{"formula": "MgSn5", "sg": "P-62m", "xc": "DFT-r2SCAN", "heat of formation [eV atom⁻¹]": 0.16}